Calculated properties

Compound; Symmetry; System; Functional; Remark; Result
InGaZnO₄ in a low-density amorphous state at 5.24 g/cm³; -; "In atom (bonded to 5 O; to 6 O without the defect; 2.49 Å from the defect) at an O vacancy holding one H (charge +1; as H on metal; the missing O was bonded to 2 In, 1 Ga and 1 Zn; nearest metals Ga at 1.8 Å, Zn at 2.0 Å, In at 2.5 Å, In at 3.1 Å and In at 3.7 Å)"; r2SCAN; "such values missed their lab check, which had only other elements; a learned potential made the glass"; "quadrupole coupling C_Q of ¹¹⁵In -279 MHz; field-gradient asymmetry η 0.17"
4L MoS₂ (AbA/CaC/AbA/BaB); -; stacking sequence read from the bottom up, capital letters denote anions; rev-vdW-DF2 with spin-orbit coupling; not checked against measurements; "share of the conduction band minimum on layer 1 from the bottom 14 %; share of the conduction band minimum on layer 2 from the bottom 45 %; share of the conduction band minimum on layer 3 from the bottom 31 %; share of the conduction band minimum on layer 4 from the bottom 10 %"
isolated slab with 6 metal-atom layers built from bulk P21/c Hf₀.₅Zr₀.₅O₂ in the (100) orientation; -; cations ordered in alternating Hf and Zr planes, 3 H₂O per surface, in-plane cell area 27 Å²; one-shot HSE06 on r2SCAN+rVV10 orbitals and geometries; the same calculation in r2SCAN+rVV10 missed its lab check; "surface energy (mean of both faces, relative to the crystal and free H2O at 0 K) -0.2 J/m2; energy change from the bare film (per H2O taken up, negative if favorable) -1.120 eV"
B2H6 adsorbed on a free sheet of graphene; -; coverage 0.77 per nm², intact; r2SCAN+rVV10; -; "net Bader charge on the adsorbate -0.01 e; work function change on adsorption 0.04 eV"
polar o-phase (Pca21) HfO₂ (011) film with 8 layers of metal ions and vacuum on both sides; -; polar axis along c, 3 HF adsorbed on each surface per 37 Å² cell; PBEsol on r2SCAN+rVV10 geometries; "not checked against measurements; includes the effect of the field from its faces' net charge"; "excess energy per surface area (mean of both faces, relative to the crystal and free HF at 0 K) -0.700 J/m²; energy relative to the bulk monoclinic (P21/c) phase and free HF at 0 K -142.9 meV per cation"
glassy SiO₂ of low density; -; one Xe atom, guest at the saddle point in one glass model's migration bottleneck, inside a ring with 9 Si and 9 O members, centred 2.69 Å from the nearest atom before gas insertion, tightest contact Xe to O 3.06 Å; r2SCAN+rVV10; "the glass is a bond-switching model; the top is approximate, as no saddle converged"; "Bader charge of Xe 0.05 e; largest displacement of an atom of the glass 0.38 Å; strain energy of the glass 0.21 eV"
amorphous Si3N4 with 4.3 NH2 and 4.3 NH per nm²; -; "reaction N-H* + HfCp2Me2 → N-Hf(C5H5)2Me* + CH4 (HfCp2Me2 = bis(cyclopentadienyl)dimethylhafnium) at a full inhibitor layer of butanal (bound by butanal → C4H8O*; 0.9 per nm²), 1.16 nm² cell, gas at 10 Pa"; transition-state theory on optB88-vdW//r2SCAN+rVV10; "not checked against measurements; its edge-sharing tetrahedra may be unusually reactive; one patch of a glass that a learned potential made; the slab has a lower form; with estimated vibrations"; "log10 of the net rate per site in s⁻¹, ignoring competing reactions (150 °C) -1.3; log10 of the net rate per site in s⁻¹, ignoring competing reactions (250 °C) -1.6; log10 of the net rate per site in s⁻¹, ignoring competing reactions (350 °C) -1.8"
TaN; P6̄m2; freestanding NW (wire axis ∥ [101̄0], D = 0.57 nm), 12 atoms per unit cell, composition Ta₆N₆; RPBE on rescaled r2SCAN geometries; "not checked against measurements; run without spin, though it may be magnetic"; "excess energy over the bulk crystal (0 K) 1.364 eV/atom; excess energy per nominal surface area (0 K) 2.83 J/m²"
incoming H atom adsorbed on Mo(110) with 1.7 C₆H₆ per nm² already on the surface; -; in-plane cell area 1.75 nm²; rev-vdW-DF2; -; shortest bond from adsorbate H to surface Mo 1.93 Å
borophosphosilicate glass (Si₂₈B₆P₄O₇₅, B:P:Si = 3:2:14); -; reaction P-O + NH3 → P-NH2 + H-O of one molecule with one P-O bond, P–O scission at a site chosen as representative, 1.56 Å bond, target P bound to 4 O, leaving-group O shared by 1 P and 1 Si with a bridging angle of 151°; PBE0-D3(BJ) on r2SCAN+rVV10 geometries; "barely checked against measurements; the glass is a bond-switching model; probably about 0.2 eV too low, to judge by coupled cluster on molecules; the highest of 2 saddles; the H passes by way of another atom; a higher saddle may lie on the way"; "transition-state energy (relative to the free gas and the empty glass) 1.61 eV; activation barrier (from the molecule's lowest state beside the bond) 1.93 eV"
neutral Si–Ge bond hydrolysis in Si(OH)₃–GeH₃ (SiGe cluster model) in water; -; associative mechanism, in pure water, 3 extra water molecules treated explicitly; PBE0-D3(BJ)/SMD//B3LYP-D4; "this method missed its lab check; in ωB97M-V/SMD it lies below a neighboring minimum, so is no barrier from that side"; "Gibbs energy of the first transition state relative to the separated reactants (Si-O forms, 25 °C) 59.2 kJ/mol; Gibbs energy of the third transition state relative to the separated reactants (H transfer, 25 °C) 37.9 kJ/mol"
surface reaction H₂O_ads → OH_ads + H_ads on IrAl(110), Al/Ir termination; -; -; harmonic transition-state theory on r2SCAN+rVV10//rev-vdW-DF2; the same calculation in rev-vdW-DF2 missed its lab check on barriers; "log10 of the forward rate constant in s⁻¹ (200 °C) 8.1; log10 of the forward rate constant in s⁻¹ (300 °C) 8.8; log10 of the forward rate constant in s⁻¹ (400 °C) 9.3; log10 of the backward rate constant in s⁻¹ (300 °C, per site at unit coverages) 1.8; log10 of the reaction probability per collision from the gas (300 °C) -1.0"
Ge-doped m-ZrO₂ (space group P21/c), 3.12 cat.% Ge, with uncompensated O vacancies at 1.56% of O sites; -; no applied stress, one SQS realization with cell contents Zr₃₁GeO₆₃; r2SCAN; not checked against measurements; "shortest edge of the pseudocubic cell 5.150 Å; middle edge of the pseudocubic cell 5.232 Å; longest edge of the pseudocubic cell 5.337 Å"
Ru(cyclo[CCHCHCHCHCH]) adsorbed on Ru(0001); -; -; r2SCAN+rVV10//rev-vdW-DF2; the same calculation in rev-vdW-DF2 missed its lab check; formation energy (against Ru(s), CH4(g) and H2(g)) 6.70 eV
a-Al₂O₃ (7.2 F/nm²); -; "C atom (bonded to 3 H and N; one of 2 alike) of intact adsorbed HNMe2, areal coverage of 0.90 per square nanometer"; r2SCAN ΔSCF on r2SCAN+rVV10 geometries; "its lab check passed, but had no case like this; one small patch, and a learned potential made the glass; the surface is metastable, as it has a lower form"; core-level C 1s binding energy (from the vacuum level of the adsorbate-free surface, calibrated to one measured line) 292.45 eV
BaAg₂Ge₂; I4/mmm; at the r2SCAN equilibrium geometry; LAK + Boltzmann transport with a constant relaxation time; the same calculation in r2SCAN missed its lab check on Hall coefficients for a constant mean free path; "ordinary weak-field Hall coefficient at 295 K (negative if electron-like) (field along a) 0.111 ×10⁻¹⁰ m³/C; ordinary weak-field Hall coefficient at 295 K (negative if electron-like) (field along c) -0.485 ×10⁻¹⁰ m³/C; ordinary weak-field Hall coefficient at 295 K (negative if electron-like) (averaged over directions) -0.087 ×10⁻¹⁰ m³/C"
aqueous [Cr(C2H6O7P2)(H2O)4]⁺; -; "octahedral, quartet, ligand bound by 2 phosphoryl O, protonated at alcohol O and phosphoryl O ×2; ligand, in any protonation state: 1-hydroxyethane-1,1-diphosphonate"; ωB97M-V/SMD//B3LYP-D4 with no outer waters; -; "lowest Wiberg bond order from Cr to the ligand's phosphoryl O 0.48; highest Wiberg bond order from Cr to the ligand's phosphoryl O 0.49; lowest Wiberg bond order from Cr to water 0.30; highest Wiberg bond order from Cr to water 0.35"
amorphous-phase In₂O₃; -; "In atom (bonded to 6 O; 3.55 Å from the defect) at an O vacancy holding one H (charge -1; as H on metal; the missing O was bonded to 3 In; nearest metals In at 1.8 Å, In at 1.9 Å, In at 2.2 Å, In at 3.5 Å and In at 3.5 Å)"; r2SCAN; "such values missed their lab check, which had only other elements; a learned potential made the glass; it may ionize in a larger cell; metals trap two of the electrons, and in HSE06 such forms are almost never as stable as charge +1"; "quadrupole coupling C_Q of ¹¹⁵In 201 MHz; field-gradient asymmetry η 0.49"
amorphous In-Ga-Zn oxide (In:Ga:Zn = 5:1:6); -; O atom (neighbours Zn at 1.98 Å (which has 5 O), Zn at 1.99 Å (5 O), Zn at 2.00 Å (5 O), In at 2.12 Å (5 O)), defect-free, quenched sample 4; HSE06 ΔSCF on r2SCAN geometries; "not checked against measurements; a learned potential made the glass"; core-level O 1s binding-energy shift (relative to its element's mean in the defect-free film) 0.12 eV
180° ferroelectric domain wall lying in the (101̄0) plane of wurtzite AlN; -; zigzag 180° wall with IDB* atomic structure, +1% biaxial strain ⊥ P_s; r2SCAN+rVV10; -; "mean bond length of Al (inside a domain) 1.899 Å; mean bond length of Al (at the wall) 1.894 Å; mean bond length of Al (at the moving wall's transition state) 1.909 Å"
Rh8Zn5B4; Cmmm; r2SCAN structure, axes c < a < b; r2SCAN + Boltzmann transport with a constant relaxation time; "this method missed its lab check on Hall coefficients for a constant mean free path; so anisotropic that a polycrystal's value can lie far from the mean"; "ordinary weak-field Hall coefficient at 295 K (negative if electron-like) (field along a) 3.82 ×10⁻¹⁰ m³/C; ordinary weak-field Hall coefficient at 295 K (negative if electron-like) (field along b) 1.08 ×10⁻¹⁰ m³/C; ordinary weak-field Hall coefficient at 295 K (negative if electron-like) (field along c) -0.135 ×10⁻¹⁰ m³/C; ordinary weak-field Hall coefficient at 295 K (negative if electron-like) (averaged over directions) 1.59 ×10⁻¹⁰ m³/C"
wurtzite ZnO; -; hafnium on the zinc site (Hf(Zn)), energetically preferred configuration in each charge state; r2SCAN; not checked against measurements; "lowest principal value of the elastic dipole (positive if it expands the crystal) (charge +2, Fermi level at the valence band top) 8.8 eV; middle principal value of the elastic dipole (positive if it expands the crystal) (charge +2, Fermi level at the valence band top) 13.7 eV; highest principal value of the elastic dipole (positive if it expands the crystal) (charge +2, Fermi level at the valence band top) 13.7 eV"
CH₄* dissociation to CH₃* + H* at the (111) surface of platinum; -; -; harmonic transition-state theory on r2SCAN+rVV10//rev-vdW-DF2; the same calculation in rev-vdW-DF2 missed its lab check on barriers; "log10 of the forward rate constant in s⁻¹ (200 °C) 6.4; log10 of the forward rate constant in s⁻¹ (300 °C) 7.2; log10 of the forward rate constant in s⁻¹ (400 °C) 7.8; log10 of the backward rate constant in s⁻¹ (300 °C, per site at unit coverages) 5.6; log10 of the reaction probability per collision from the gas (300 °C) -3.8"
rhombohedral YOF; R-3m; interstitial P; r2SCAN with HSE06 band edges; a lower state may be missing; "zero phonon line (electron capture at charge +2) 3.41 eV; relaxation energy (electron capture at charge +2) 1.11 eV; mean phonon energy (electron capture at charge +2) 65 meV; lower bound on the Huang Rhys factor (electron capture at charge +2) 17.1; classical barrier to nonradiative capture (electron capture at charge +2) 1.20 eV; emission width at 300 K (electron capture at charge +2) 0.68 eV"
Ag substituting for Al at the Σ5 (210)[001] symmetric tilt grain boundary in L12 Al₃Sc; -; 0.89 solute atoms/nm²; PBEsol + Landauer transport; "the same calculation in r2SCAN missed its lab check on pure metals' clean boundaries; may not be converged"; "specific resistance added to the clean boundary's 0.29 fΩ m²; specific resistance 1.77 fΩ m²; mean electron reflection probability 50.7 %; Landauer conductance per area 0.2857 ×10¹⁵ S/m²"
inward diffusion of H at the Ru/Si-terminated CsCl-type RuSi(110) surface; -; 1.4 H atoms/nm², from its most stable site on the surface to that up to 2.15 Å deep; BEEF-vdW on rescaled rev-vdW-DF2 geometries; not checked against measurements; overall barrier (without zero-point energy) 1.18 eV
thermal ALD of Rh on Rh(111) from RhF6, then CH3CH2OH; -; doses: 10 Pa for 2 s then 100 Pa for 10 s, with 5 s purges; a mean-field microkinetic model on RPBE//rev-vdW-DF2 (worse than guessing on published processes); "this model missed its lab check; saturation is unsure, as dense layers rebuild the surface"; lowest temperature of the ALD window (scanned from 50 to 400 °C) 300 °C